Crystal; Space group; Functional; Elastic shear modulus [GPa]; Young's modulus (Y) [GPa]; measured
Co3Se4; #12; LDA; 56; 146; -
Mg4FeS5; R-3m; r2SCAN; 55; 136; -
YZnSn; #194; r2SCAN; 49; 120; -
Y5Ir3; #130; r2SCAN; 30; 81; -
Ni11O18; #12; r2SCAN+U; 55; 133; -
SrMn(CO3)2; #176; r2SCAN+U; 24; 65; -
LuCu6Ta7O22; #5; r2SCAN; 86; 226; -
Ti3Ru3AsP2; #8; r2SCAN+rVV10; 95; 250; -
BaNi2F6; Pnma; r2SCAN+U; 30; 80; -
AlTiSbO6; P42nm; r2SCAN+U; 128; 324; -
SrHf2N3; P-3m1; r2SCAN; 142; 344; -
PtSiS; #61; r2SCAN+rVV10; 84; 213; -
GeNbSbO6; #143; r2SCAN+rVV10; 43; 106; -
LiTaNb2HO3; P4/mmm; r2SCAN; 112; 289; -
Sc3Hf3Os4Ir2; #123; r2SCAN; 109; 279; -
Ra6Hf5TiO18; C2/m; r2SCAN; 108; 267; -
infinite-layer SrCuO2; -; r2SCAN+U; 74; 185; -
GaAlH4SeSBrCl5; #1; r2SCAN+rVV10; 6; 15; -
PbHg3Ti4O12; #148; r2SCAN+rVV10; 76; 198; -
Rb2W3O9(TeO3); #159; r2SCAN; 27; 70; -
RbKPdP2; #63; r2SCAN+rVV10; 13; 34; -
Li4ZnP2; #24; r2SCAN+rVV10; 47; 108; -
Bi2FeInO6; R3; r2SCAN+U; 36; 96; -
CoNi; #166; r2SCAN; 100; 261; CoNi (fcc, Fm-3m): shear modulus 69.6 GPa, Young's modulus 183.4 GPa (tensile test)
In3Te; #166; r2SCAN+rVV10; 19; 49; -
Al2S3; R-3c; r2SCAN; 60.4; 152; -
Ga3AsSe2; #156; r2SCAN+rVV10; 24; 59; -
Lu7BiMo4O24; #5; r2SCAN+U; 52; 137; -
Si2CN4; #176; r2SCAN+rVV10; 65; 173; -
Ca2La2TeSe3; #166; r2SCAN+rVV10; 33; 84; -
NaThS2; R-3m; r2SCAN+rVV10; 29; 74; -
Cs3YBiSb; #57; r2SCAN; 6; 14; -